DFT results

r2SCAN predicts that Rh2BaGe2As4 [P-3m1] has a magnetic moment of 0.0 μB/atom.